Simulation summary

Crystal	System	Functional	Average in-plane Young's modulus Y2D [N/m]
ZrTiP2Cl2	nanosheet	r²SCAN	59.59
AsSbSe2Te	nanosheet	MACE-MPA-0+D3(BJ) (machine-learned potential)	37.80
Cd2SSe	nanosheet	GGA-PBEsol	64.57
SnS2	nanosheet	GGA-PBE	65.11
HfSnS4	nanosheet	optB88-vdW	64.40
InSbSe2Te	nanosheet	GGA-PBEsol	54.78
WS2	sheet	SCAN	150.8
CdCl2	nanosheet	LDA	27.97